First-principles data

r²SCAN gives tetragonal Na4Mg3H10 (space group #139) a Bader partial charge averaged over Na sites of 0.87 e, a Bader partial charge averaged over Mg sites of 1.66 e and a Bader partial charge averaged over H sites of -0.85 e.
r2SCAN+rVV10 gives monoclinic Ba6TeSe2S3 (space group #12) a Bader partial charge averaged over Ba sites of 1.44 e, a Bader partial charge averaged over Te sites of -1.37 e, a Bader partial charge averaged over Se sites of -1.44 e and a Bader partial charge averaged over S sites of -1.47 e.
r²SCAN predicts that hexagonal YIr6Ge4 (space group #187) has a Bader partial charge averaged over Y sites of 1.85 e, a Bader partial charge averaged over Ir sites of -0.64 e and a Bader partial charge averaged over Ge sites of 0.50 e.
r²SCAN predicts that orthorhombic YAg6Al6 (space group #71) has a Bader partial charge averaged over Y sites of 1.64 e, a Bader partial charge averaged over Ag sites of -0.90 e and a Bader partial charge averaged over Al sites of 0.63 e.
r2SCAN+U predicts that orthorhombic Rb3U2O7 (space group #63) has a Bader partial charge averaged over Rb sites of 0.85 e, a Bader partial charge averaged over U sites of 2.90 e and a Bader partial charge averaged over O sites of -1.19 e.
r²SCAN gives Sr6Ag2Au (space group P21/c) a Bader partial charge averaged over Sr sites of 1.03 e, a Bader partial charge averaged over Ag sites of -2.08 e and a Bader partial charge averaged over Au sites of -2.04 e.
r2SCAN+rVV10 predicts that orthorhombic RbCeHgSe3 (space group #63) has a Bader partial charge averaged over Rb sites of 0.82 e, a Bader partial charge averaged over Ce sites of 1.81 e, a Bader partial charge averaged over Hg sites of 0.22 e and a Bader partial charge averaged over Se sites of -0.95 e.
r²SCAN gives Gd5Ru2 (space group C2/c) a Bader partial charge averaged over Gd sites of 0.97 e and a Bader partial charge averaged over Ru sites of -2.42 e.
r²SCAN predicts that Cr2Rh6Ir (space group C2/m) has a Bader partial charge averaged over Cr sites of 1.00 e, a Bader partial charge averaged over Rh sites of -0.25 e and a Bader partial charge averaged over Ir sites of -0.53 e.
r²SCAN predicts that monoclinic CoRuSe4 (space group #14) has a Bader partial charge averaged over Co sites of 0.57 e, a Bader partial charge averaged over Ru sites of 0.42 e and a Bader partial charge averaged over Se sites of -0.25 e.
r²SCAN predicts that triclinic BaTa2F12 (space group #1) has a Bader partial charge averaged over Ba sites of 1.80 e, a Bader partial charge averaged over Ta sites of 3.28 e and a Bader partial charge averaged over F sites of -0.70 e.
r²SCAN predicts that tetragonal Zr3CoRu2 (space group #123) has a Bader partial charge averaged over Zr sites of 1.48 e, a Bader partial charge averaged over Co sites of -1.25 e and a Bader partial charge averaged over Ru sites of -1.59 e.
r2SCAN+U predicts that TaV2O6 (space group P1) has a Bader partial charge averaged over Ta sites of 2.98 e, a Bader partial charge averaged over V sites of 2.10 e and a Bader partial charge averaged over O sites of -1.19 e.
r²SCAN predicts that Ba4In3Ge (space group Pmm2) has a Bader partial charge averaged over Ba sites of 1.17 e, a Bader partial charge averaged over In sites of -1.06 e and a Bader partial charge averaged over Ge sites of -1.51 e.
r²SCAN predicts that rhombohedral NdAl3(BO3)4 (space group #155) has a Bader partial charge averaged over Nd sites of 2.28 e, a Bader partial charge averaged over Al sites of 2.61 e, a Bader partial charge averaged over B sites of 2.43 e and a Bader partial charge averaged over O sites of -1.65 e.
r²SCAN predicts that tetragonal CrRh2Au (space group #123) has a Bader partial charge averaged over Cr sites of 0.91 e, a Bader partial charge averaged over Rh sites of -0.37 e and a Bader partial charge averaged over Au sites of -0.17 e.
r²SCAN gives monoclinic Zr2Ni2Zn3 (space group #12) a Bader partial charge averaged over Zr sites of 1.47 e, a Bader partial charge averaged over Ni sites of -1.04 e and a Bader partial charge averaged over Zn sites of -0.28 e.
r²SCAN gives SrMnZr2N4 (space group Cmcm) a Bader partial charge averaged over Sr sites of 1.46 e, a Bader partial charge averaged over Mn sites of 1.15 e, a Bader partial charge averaged over Zr sites of 2.26 e and a Bader partial charge averaged over N sites of -1.78 e.
r²SCAN predicts that hcp Pb has a Bader partial charge averaged over Pb sites of 0.00 e.
r2SCAN+rVV10 predicts that tetragonal FrAmCl3 (space group #140) has a Bader partial charge averaged over Fr sites of 0.88 e, a Bader partial charge averaged over Am sites of 1.55 e and a Bader partial charge averaged over Cl sites of -0.81 e.
r²SCAN gives tetragonal Co5GaAl4 (space group #123) a Bader partial charge averaged over Co sites of -1.67 e, a Bader partial charge averaged over Ga sites of 0.26 e and a Bader partial charge averaged over Al sites of 2.02 e.
r²SCAN gives monoclinic Li4BeCl6 (space group #9) a Bader partial charge averaged over Li sites of 0.91 e, a Bader partial charge averaged over Be sites of 1.72 e and a Bader partial charge averaged over Cl sites of -0.89 e.
r2SCAN+U gives monoclinic BaVAs2O8 (space group #14) a Bader partial charge averaged over Ba sites of 1.73 e, a Bader partial charge averaged over V sites of 2.14 e, a Bader partial charge averaged over As sites of 2.82 e and a Bader partial charge averaged over O sites of -1.19 e.
r²SCAN predicts that hexagonal Zr2TaCu6 (space group #191) has a Bader partial charge averaged over Zr sites of 1.25 e, a Bader partial charge averaged over Ta sites of 0.95 e and a Bader partial charge averaged over Cu sites of -0.57 e.
r²SCAN gives tetragonal La2Pd4AuGa3 (space group #115) a Bader partial charge averaged over La sites of 1.63 e, a Bader partial charge averaged over Pd sites of -0.79 e, a Bader partial charge averaged over Au sites of -0.68 e and a Bader partial charge averaged over Ga sites of 0.19 e.
r²SCAN gives tetragonal La3ScIn12 (space group #123) a Bader partial charge averaged over La sites of 1.22 e, a Bader partial charge averaged over Sc sites of 1.38 e and a Bader partial charge averaged over In sites of -0.42 e.
r²SCAN predicts that MnRu3 (space group P63/mmc) has a Bader partial charge averaged over Mn sites of 0.69 e and a Bader partial charge averaged over Ru sites of -0.23 e.
r²SCAN gives monoclinic TiMn2P12 (space group #15) a Bader partial charge averaged over Ti sites of 1.57 e, a Bader partial charge averaged over Mn sites of 0.58 e and a Bader partial charge averaged over P sites of -0.23 e.
r²SCAN predicts that hexagonal Hf3Ta3FeGa2 (space group #189) has a Bader partial charge averaged over Hf sites of 1.23 e, a Bader partial charge averaged over Ta sites of 0.26 e, a Bader partial charge averaged over Fe sites of -1.65 e and a Bader partial charge averaged over Ga sites of -1.41 e.
r2SCAN+rVV10 gives monoclinic LiCaI3 (space group #11) a Bader partial charge averaged over Li sites of 0.89 e, a Bader partial charge averaged over Ca sites of 1.53 e and a Bader partial charge averaged over I sites of -0.81 e.
r²SCAN predicts that orthorhombic Ta2Nb2Pd (space group #69) has a Bader partial charge averaged over Ta sites of 0.01 e, a Bader partial charge averaged over Nb sites of 0.39 e and a Bader partial charge averaged over Pd sites of -0.81 e.
r2SCAN+U predicts that monoclinic FeIn3Ti2O10 (space group #4) has a Bader partial charge averaged over Fe sites of 1.96 e, a Bader partial charge averaged over In sites of 1.96 e, a Bader partial charge averaged over Ti sites of 2.40 e and a Bader partial charge averaged over O sites of -1.27 e.